compound & symmetry & case & functional & remark & top optical phonon [cm⁻¹] \\
\hline
Cs2TeO4 & I4/mmm & - & r2SCAN+D3(BJ) & without LO-TO splitting & 746 \\
RbTlBa$_{2}$Cl$_{6}$ & R3 & - & DFT (r2SCAN) & without LO-TO splitting & 210 \\
BeZn4S3Te2 & R3m & -1% biaxial strain in the (10-10) plane & DFT (r2SCAN) & without LO-TO splitting & 518 \\
Ag2In2Se3S & Pm & -1% uniaxial strain along [010] & DFT-PBEsol & without LO-TO splitting & 333 \\